Simulation summary

When AlPd2Sc4 [R-3m] is calculated with MS-B86bl, the formation energy is -0.61 eV per atom. We ran DFT (LDA) on a (11-20) thin film of Sr2AsI (film thickness ~9 Å, plane indexed on the ordered lattice) and found that its calculated band gap is 0.99 eV. We ran SCAN on the (11-20) surface of CdHgS2 [R3m] (8.3 Å film) and found that its calculated smallest direct gap is 1.402 eV. When a (001) thin film of CeTeCl (≈8 Å thick, Te → O substitution at the outermost Te sites) is calculated with PBEsol+SOC, the work function is 3.71 eV.